{"formula": "tetragonal Ru2ScZr2Mg", "sg": "I4mm", "xc": "r2SCAN+rVV10", "remark": "doubtful: it includes the strain energy of another functional's geometry", "ΔH_mix relative to MgSc3Ru2 (P4/mmm) and MgZr3Ru2 (P4/mmm) [meV per atom]": -7.351}